We ran HSE06 on TiW₂B₂ (space group P4/mbm, tetragonal) and found that its formation energy is -0.64 eV per atom. When AlGa₅As₄Sb₂ (space group Pmm2, orthorhombic) is calculated with LDA (remark: doubtful: it includes the strain energy of another functional's geometry), the formation energy is -0.25 eV per atom. We ran PET-MAD-S 1.6 (machine-learned potential) on NbTaAu₃Ag₃S₈ (space group C222, orthorhombic) and found that its formation energy is -0.50 eV per atom. When MgGeN₂ (space group I4̄2d, tetragonal) is calculated with PET-OMat-S (machine-learned potential), the formation energy is -0.61 eV per atom. We ran r2SCAN+D3(BJ)-ATM on Cd₂Mg₄Te₃S₃ (space group P1, triclinic) and found that its formation energy is -1.11 eV per atom. We ran optPBE-vdW on Sc₂SeTe (space group R3m, rhombohedral) and found that its formation energy is -1.32 eV per atom. When Pd₂WNb (space group Pmmm, orthorhombic) is calculated with AM05, the formation energy is -0.13 eV per atom. We ran BEEF-vdW on AgNi₂Sb (space group Fm3̄m, cubic) and found that its formation energy is 0.00 eV per atom. When Ni₂RuW (space group P4/mmm, tetragonal) is calculated with r2SCAN, the formation energy is -0.01 eV per atom. When Br₄ICl₃ (space group Imm2, orthorhombic) is calculated with r2SCAN+D3(BJ), the formation energy is -0.30 eV per atom. When AgRuScY (space group P4mm, tetragonal) is calculated with PET-MAD-S 1.6 (machine-learned potential), the formation energy is -0.48 eV per atom. When GaHfS (space group P4/nmm, tetragonal) is calculated with r2SCAN, the formation energy is -1.15 eV per atom.